Simulation summary

1. FePd$_2$Rh intermetallic in #119: DFT (PBEsol) frequency of the lowest Γ-point optical mode (negative values denote imaginary frequencies) 137.7 cm-1
2. Cu$_5$Zn$_4$Sn intermetallic in #123: DFT (PBEsol) frequency of the lowest Γ-point optical mode (negative values denote imaginary frequencies) 42.92 cm-1
3. Ca$_6$Tl$_2$O (calcium thallium oxide) in #225: SevenNet-l3i5 (machine-learned potential) frequency of the lowest Γ-point optical mode (negative values denote imaginary frequencies) 29.03 cm-1
4. Sc3Cu2Li in P4/mmm: hybrid DFT (HSE06) frequency of the lowest Γ-point optical mode (negative values denote imaginary frequencies) 83.37 cm-1
5. Fe$_2$Mn$_3$Pt$_2$Ni intermetallic in #38: PET-OMat-S (machine-learned potential) (remark: doubtful: it relaxed to a cell whose proportions differ from the given one's by over 8%) frequency of the lowest Γ-point optical mode (negative values denote imaginary frequencies) 102.6 cm-1
6. NbS2, sheet, +2% uniaxial strain in its plane, at right angles to a shortest lattice vector: rVV10 frequency of the lowest Γ-point optical mode (negative values denote imaginary frequencies) 181.2 cm-1
7. TiNb2Si2C5 in P3m1: PET-OMat-S (machine-learned potential) frequency of the lowest Γ-point optical mode (negative values denote imaginary frequencies) 50.52 cm-1
8. MnFe$_5$Ni$_6$ intermetallic in #65: DFT (r2SCAN) frequency of the lowest Γ-point optical mode (negative values denote imaginary frequencies) 125.1 cm-1
9. NaScS$_2$ (sodium scandium sulfide) in #166, -3% uniaxial strain along [11-20]: DFT (PBEsol) frequency of the lowest Γ-point optical mode (negative values denote imaginary frequencies) 144.1 cm-1, ⟨ε$_∞$⟩ 6.369, n$_∞$ (orientational average) 2.524
10. CdK$_2$GeO$_4$ in #82: DFT (r2SCAN) frequency of the lowest Γ-point optical mode (negative values denote imaginary frequencies) 78.85 cm-1
11. VNb$_3$Mo$_3$Al intermetallic in #146: MACE-MPA-0 (machine-learned potential) frequency of the lowest Γ-point optical mode (negative values denote imaginary frequencies) 117.8 cm-1
12. C$_{32}$H$_{30}$O$_8$S$_2$ in #2: rVV10 frequency of the lowest Γ-point optical mode (negative values denote imaginary frequencies) 33.14 cm-1
13. Sr4GeTeSe4 in I4/m: PET-OMat-S (machine-learned potential) frequency of the lowest Γ-point optical mode (negative values denote imaginary frequencies) -113.4 cm-1
14. HgGeTe in P3m1: rVV10 frequency of the lowest Γ-point optical mode (negative values denote imaginary frequencies) 53.26 cm-1
15. TlZnN$_3$O$_6$ in #146: SevenNet-l3i5 (machine-learned potential) frequency of the lowest Γ-point optical mode (negative values denote imaginary frequencies) 50.46 cm-1
16. Sc$_2$WMo intermetallic in #99: MACE-MPA-0 (machine-learned potential) frequency of the lowest Γ-point optical mode (negative values denote imaginary frequencies) 80.37 cm-1